GeH4 adsorbed on bare β-Ga2O3(010) (coverage 0.73 per nm², intact) was studied in rev-vdW-DF2//r2SCAN+rVV10 (remark: not checked against measurements; the surface is metastable, as it has a lower form; at best metastable, as a reacted form is lower in r2SCAN+rVV10), where its electronic adsorption energy ΔE_ads, exothermic negative equals -0.57 eV.

Within PBEsol, the rutile polymorph of TiO2 ((101) film strained 50% of the way to the lattice of RhO2, space group P21/c, the ideal rutile cell's axes, single domain at 0 K and fixed strain) (remark: the same calculation in r2SCAN+rVV10 missed its lab check; functionals disagree over twofold along one direction; undoped rutile TiO2 comes out much too soft) is found to have an avg. static dielectric constant κ of 467, a zero-frequency dielectric constant for E ⊥ film plane of 770, a static κ along the a axis of 382, a total (electronic + ionic) dielectric constant along b of 266 and a c-axis static κ of 750.

Within r2SCAN, F on O's site in amorphous In-Ga-Zn oxide (In:Ga:Zn = 5:1:6) (at an O site originally bonded to Ga at 1.84 Å, In at 2.06 Å, In at 2.16 Å) (remark: a learned potential made the glass; not checked against measurements; one site in one model; includes a lasting rearrangement of the glass; in a larger cell the conduction band may take its electrons) is found to have an Ec − ε(+/-) of -0.98 eV.

Within r2SCAN-D4//ωB97X-D3(BJ), the gas-phase dissociative ionization e⁻ + SnCl3(NCO) → SnCl3⁺ + NCO + 2 e⁻ (remark: not checked against measurements) is found to have a 0 K thermochemical threshold energy of 12.07 eV.

Within RPBE//rev-vdW-DF2, CoO(iPr-amd) adsorbed on Co(0001) (iPr-amd: N,N'-diisopropylacetamidinate) (remark: the same calculation in rev-vdW-DF2 missed its lab check) is found to have a formation energy E_f with respect to solid cobalt and gaseous CH4, NH3, H2O and H2 of 9.83 eV.

Within rev-vdW-DF2, Al/Rh-terminated RhAl(110) with adsorbed PO is found to have a q_ads (Bader) of -0.65 e, a work function change upon adsorption at one adsorbate per 1.01 nm² of 0.21 eV and a highest harmonic vibrational frequency of the adsorbate of 828 cm⁻¹.

Within transition-state theory on rev-vdW-DF2//r2SCAN+rVV10, (2,4-dimethylpentadienyl)(ethylcyclopentadienyl)ruthenium adsorbed on model SiOCH: methylated a-SiO2, 2.8 Si-CH3 nm⁻², 1.4 OH nm⁻² (surface cell area 1.45 nm², p = 10 Pa) (remark: not checked against measurements; one patch of a glass that a learned potential made; the slab may have a lower form) is found to have a log10 θ_mol,eq (fractional, non-reactive) at 250 °C of -7.3.

The O_N-C_Si complex in β-silicon nitride (space group P63/m) (charge 0, spin 1/2, on the N site with 3 Si at a mean 1.73 Å, about Cs symmetry, nucleus: Si with 4 N at 1.73 to 1.74 Å, 4.68 Å from the atom with the most spin, mean of 2 alike) was studied in PBEsol on HSE06 geometries (remark: the isotropic part lacks core polarization), where its ²⁹Si a_iso equals -7.54 MHz and its silicon-29 dipolar hyperfine coupling constant (A∥ − A_iso)/2 equals 0.13 MHz.

The etch reaction ZrF4(s) + HNMe2(g) → ZrF3(NMe2)(g) + HF(g) of crystalline ZrF4 (space group C2/c) was studied in r2SCAN+rVV10, where its overall reaction energy per atom removed equals 3.72 eV.

Within r2SCAN-D4//ωB97X-D3(BJ), the gas-phase dissociative ionization e⁻ + BF3(thf) → BF2(thf)⁺ + F + 2 e⁻ (thf: tetrahydrofuran) (remark: not checked against measurements) is found to have a 0 K thermochemical threshold energy of 11.99 eV.

a capacitor stack at 0 V (film: wurtzite AlN (0001), both electrodes: Ru (0001)) (10 cation planes thick, hcp Ru strained to fit the film, abrupt single-domain model) was studied in LDA on r2SCAN+rVV10 geometries (remark: the same calculation in HSE06 missed its lab check; sensitive to the k-mesh), where its Φn (P pointing away from the interface) equals 2.62 eV, its electron barrier Φe at the interface with positive bound polarization charge equals 2.80 eV, its hole SBH at the interface on the tail side of the polarization vector equals 1.70 eV and its hole barrier height for polarization directed toward the interface equals 1.52 eV.

Within rev-vdW-DF2, the band of the O-H stretch of OH bonded to three Zn (one mode per cell) at the reacting site after the step O-H* + SiMe3(NMe2) → O-SiMe3* + HNMe2 on hydroxylated wurtzite ZnO(0001) slab carrying 5.6 bridging OH groups per square nanometer (supercell cross-section 1.1 nm²) (remark: such values missed their lab check in r2SCAN+rVV10; the slab has an unscreened polarization field; the product may have lower forms) is found to have a harmonic normal-mode frequency of 3674 cm⁻¹.

Within r2SCAN+rVV10 on rescaled r2SCAN geometries, an O_i center in tantalum (Ta) (space group Im-3m) (H2O and H2 partial pressures of 1 bar each, compound formation neglected) (remark: the same calculation in r2SCAN missed its lab check on heats of solution; beyond the dilute limit, so only a formal value) is found to have a log10 of the oxygen solubility (atoms per host atom) at 100 °C of 25.2, a log10 of the oxygen solubility (atoms per host atom) at 400 °C of 13.3 and a log10 of the oxygen solubility (atoms per host atom) at 800 °C of 7.9.

Within r2SCAN+rVV10, dichlorobis(cyclopentadienyl)hafnium adsorbed on a full inhibitor layer of acetylacetone (enol) (bound by Hacac → C5H7O2* + ½ H2; 2.7 per nm²), less one molecule per cell, on clean (111) facet of Cu (simulation cell cross-section 1.48 nm²) (remark: not checked against measurements; the inhibitors move aside, over an unknown barrier) is found to have an adsorption energy of the intact molecule, negative when bound of -1.03 eV.

Within rev-vdW-DF2, SiBr3Cl adsorbed on Si-terminated ZrSi2(021) (axes c < a < b) is found to have a Cl–Si bond length in the adsorbate of 2.04 Å and a r_max(Si–Br), adsorbate-internal bonds of 2.22 Å.

thermal ALD of Ru on Ru(0001) from Ru(CH2CHCH2)2(cod), then O2, then H2 (doses: 10 Pa for 2 s then 100 Pa for 10 s then 100 Pa for 10 s, with 5 s purges, cod: 1,5-cyclooctadiene) was studied in a mean-field microkinetic model on optB88-vdW//rev-vdW-DF2 (worse than guessing on published processes) (remark: this model missed its lab check; the model has no sink for the precursor's carbon, so any that stays limits growth; self-limited growth), where its net GPC (Ru, 200 °C) equals 0.34 atoms/nm² and its net GPC (Ru, 400 °C) equals 1.2 atoms/nm².

The 13 non-hydroxyl O atoms (those within 4 Å of the defect) at interstitial H (charge +1; as a hydroxyl; nearest metals Zn at 2.4 Å, In at 2.6 Å, Ga at 2.6 Å, In at 2.8 Å and In at 2.9 Å) in amorphous InGaZnO4 quenched at 270 K/ps was studied in r2SCAN (remark: not checked against measurements; a learned potential made the glass; without the cell's charged background, about 0.2 eV higher per unit of positive charge), where its average defect-induced change in the initial-state O 1s binding energy of the same atoms equals 0.12 eV.

The reaction O-H* + MoO2Cl2 → O-MoOCl2(OH)* at a full inhibitor layer of aniline (bound by aniline + OH* → C6H6N* + H2O; 3.9 per nm²), less one molecule per cell, on a-Ta2O5 with a surface OH coverage of 4.7 per nm² (simulation cell cross-section 1.27 nm²) was studied in optB88-vdW//r2SCAN+rVV10 (remark: not checked against measurements; an unconfirmed saddle; one patch of a glass that a learned potential made; the slab has a lower form), where its saddle-point energy relative to the isolated reactants equals 0.24 eV, its energy barrier with respect to the adsorbed state equals 0.94 eV and its inhibitor-induced shift in transition-state energy (inhibited minus uninhibited surface, each at its best site) equals 1.78 eV.

Within rev-vdW-DF2, Pd2B (space group Pnnm) is found to have an ω_max (no LO–TO splitting) of 646 cm⁻¹, a zero-point vibrational energy of 0.048 eV per atom and a molar vibrational entropy at 298 K (per mole of formula units) of 85.9 J/(mol K).

Sn on Si's site in TiSi2 (space group Fddd) (rich limits set by the pure elements or spontaneous vacancies, ignoring other compounds) was studied in RPBE on r2SCAN geometries (remark: not checked against measurements), where its E_sol(Sn), Ti-rich, μ_Sn = E_bulk(Sn) equals 0.58 eV and its E_sol(Sn), Si-rich, μ_Sn = E_bulk(Sn) equals 1.35 eV.

a single W adatom on 1L-WSe2 was studied in r2SCAN+rVV10 (remark: this method missed its lab check on metal adatoms; the adatom is metastable, as it's lower once it enters or rearranges the surface), where its adatom binding energy relative to the free atom (negative = bound) equals -1.177 eV.

lithium niobate (LiNbO3) (space group R3c) (LiNbO3 prototype, uniaxial deformation normal to the (11-20) plane, zero transverse strain) was studied in r2SCAN, where its true tensile stress at 1.2% strain equals 2.38 GPa, its true tensile stress at 3% strain equals 5.41 GPa, its true tensile stress at 6% strain equals 9.43 GPa, its true tensile stress at 7.5% strain equals 10.2 GPa, its true tensile stress at 8.1% strain equals 10.2 GPa and its true tensile stress at 9% strain equals 10.1 GPa.

Within r2SCAN + SOC + Boltzmann transport with a constant relaxation time, Y3AlC3 (space group Pmma) (r²SCAN geometry, b < a < c setting) (remark: the same calculation in r2SCAN missed its lab check on Hall coefficients for a constant mean free path; without dispersion, so weakly bound layers or chains may lie too far apart; the mean Hall coefficient's sign depends on the scattering that is assumed; so anisotropic that a polycrystal's value can lie far from the mean) is found to have an ordinary low-field Hall coefficient RH for B ∥ a at 295 K (negative for electrons) of 0.502 ×10⁻¹⁰ m³/C, a normal Hall coefficient at 295 K (low field along b, negative for n-type conduction) of -4.74 ×10⁻¹⁰ m³/C, a low-field ordinary RH (295 K, H ∥ c) of 0.021 ×10⁻¹⁰ m³/C and a direction-averaged ordinary low-field Hall coefficient RH at 295 K (negative for electrons) of -1.41 ×10⁻¹⁰ m³/C.

Within rev-vdW-DF2//r2SCAN+rVV10, TiCl4 adsorbed on chlorinated monoclinic HfO2(-111), with 2.3 terminal Cl and 6.9 bridging Cl per nm² (coverage 0.76 per nm², intact) (remark: not checked against measurements) is found to have an electronic adsorption energy ΔE_ads, exothermic negative of -0.34 eV.